First-principles data

Formula	Case	Theory	Mean Born effective charge of Tm [e]	Mean Born effective charge of Zr [e]	Mean Born effective charge of O [e]
polar orthorhombic (Pca21) ZrO₂ with Tm on 6.25% of the cation sites and compensating vacancies on 1.56% of the O sites	zero pressure, one Zr₃₀Tm₂O₆₃ SQS	r²SCAN+rVV10	3.92	5.34	-2.67